First-principles data

DFT-LDA gives Nb2W3C2N3 in Pm a cell parameter a of 5.024 Å, a b lattice parameter of 2.819 Å, a unit-cell parameter c of 7.670 Å, a density of 12.99 g/cm³, an average nearest-neighbor distance of 2.176 Å and an interaxial angle β in the conventional cell of 109.1 degrees.

GGA-PBEsol gives ordered Sn0.25Si0.75 in P3m1 (under 1 GPa pressure) (remark: without LO-TO splitting) an ω_max(Γ) of 466 1/cm.

GGA-PBEsol gives ordered ZnSe0.5Te0.5 in P3m1 (remark: doubtful: it includes the strain energy of another functional's geometry) an E_form of -0.5 eV atom⁻¹.

GGA-PBE predicts that TlGaSb2 in P4/mmm (constrained to the TlGaBi2 lattice) (remark: doubtful: the k-mesh, or the interpolation on it, may be too coarse) has a DOS within ~0.2 eV of E_F of 0.440 states/eV per atom and a mean Fermi speed of 6.839 10⁵ m/s.